Computed values

vdW-DF-cx gives a (100) slab of BiSbSr4 in I4mm, No. 107 (5.0 Å thick layer) a theoretical bandgap of 0.3 eV.
PET-OMAD-S (machine-learned potential) predicts that In_Rh (site 1 of 2) in IrO8Rh3 in C2/m, No. 12 (on 1 of 6 sublattice sites) has an energy of substitution of -0.5 eV.
PBE+D3(BJ) predicts that PtS2 in P-3m1, No. 164 has a ΔH_f of -0.5 eV per atom. Measurements on it find a formation enthalpy of -26 kcal/mol, or -0.376 eV/atom (298 K).
DFT-LDA predicts that Ga_Ge (site 3 of 4) in CGe4Si3 in P3m1, No. 156 (on 1 of 16 sublattice sites) has an average DOS within approximately ±0.4 eV of the Fermi level of 0.112 states/eV per atom.
DFT (r2SCAN) gives Si_B (next to 5 B and 1 P) in B6P in R-3m, No. 166 (on 1 of 24 sublattice sites) a unit cell dimension a of 6.066 Å, a c-axis length of 12.02 Å, an average nearest-neighbor distance at the 6-coordinate dopant site of 2.001 Å and a change in average atomic volume of 4.208 %.
PET-OMat-S (machine-learned potential) gives Cs5H2KTe2 in I4/mmm, No. 139 a ΔH_f of -0.7 eV per atom.
DFT (r2SCAN) predicts that V_Sn[0] (next to 6 Au) in Au5CuSn6 in C2/m, No. 12 (36-atom host supercell, chemical potentials taken from the elemental phases) (remark: doubtful: it includes the strain energy of another functional's geometry) has an E_form of 1.0 eV.
WC predicts that V_Mo[0] in CHfMo in P3m1, No. 156 (27-atom host supercell, chemical potentials taken from the elemental phases) (remark: doubtful: it includes the strain energy of another functional's geometry) has an E_form of 4.2 eV.
DFT (PBE) gives Cu2InO4Sc in P-3m1, No. 164 a unit cell dimension a of 3.289 Å and a c-axis length of 11.56 Å.
DFT (PBE) predicts that O3SnZn in R32, No. 155 has a V/N of 12 A^3/atom.
SevenNet-l3i5 (machine-learned potential) predicts that B2CoFe in Amm2, No. 38 (remark: without LO-TO splitting) has a highest-frequency Γ mode without LO–TO splitting of 647 1/cm.
DFT (r2SCAN) predicts that Sc4Ir7Si6 in Im-3m has an average DOS within approximately ±0.4 eV of the Fermi level of 0.393 states/eV per atom.